Computed values

| Crystal | Space group | Case | experiment | Method | Remark | Result |
|---|---|---|---|---|---|---|
| sodium tin antimonide (NaSnSb) | P63mc | (10-10) surface, 14.9-Å-thick slab | - | PBEsol | - | work function 4.2 eV |
| body-centered cubic Mo(001) surface | - | 11.0-Å-thick slab | Mo (Im-3m): mean surface energy = 1.96 J/m² (solid-vapor, at the melting point) | PW91 | doubtful: it includes the strain energy of another functional's geometry | surface energy γ 3.2 J/m2 |
| GeSe | - | point defect v_{Se}⁰ in a sheet, 36 atoms/cell | - | PBE | - | ionization potential (IP) 4.5 eV |
| Hg2ZnS2Se(11-20) surface | P3m1 | 10.4-Å-thick slab | - | PBE | - | conduction band minimum below the vacuum level 4.8 eV |
| ordered SnS1.5Te0.5 | P3m1 | - | - | LAK | doubtful | D(E) averaged from about 0.4 eV below to about 0.4 eV above E_F 0.179 states/eV per atom |
| Sr2PbO4-type Cd2SnO4(010) surface | - | 14.9-Å-thick slab | - | HSE06@PBE | - | theoretical minimum direct band gap 1.888 eV |
| Pt2GeSi | Pmn21 | (100) surface, 7.3 Å film | - | PBEsol | - | surface energy γ 1.5 J/m2 |
| NiSiAs | F-43m | (110) surface, 9.9 Å film | - | r²SCAN | doubtful: it includes the strain energy of another functional's geometry | surface energy γ 0.6 J/m2 |